Computed values

[r2SCAN+rVV10] BaSc2Se4 (Cmcm, #63): computed band-gap energy = 0.87 eV